First-principles data

r²SCAN ΔSCF on r²SCAN+rVV10 geometries predicts that a Cl atom (in Cl4W; bonded to W; Cl-W 2.25 Å; one of 2 alike) of the adsorbed product of the step O-H* + WCl5 → O-WCl4* + HCl on α-cristobalite SiO₂(101) slab with single (Q3) silanols at a coverage of 4.9 nm⁻² (coverage 0.61 per nm²) (remark: its lab check passed, but had no case like this; the product may have lower forms; less sure, as electrons probably drifted into a level that the hole pulls down) has a core-level Cl 2p3/2 binding energy (from the vacuum level of the adsorbate-free surface, calibrated to one measured line) of 205.63 eV.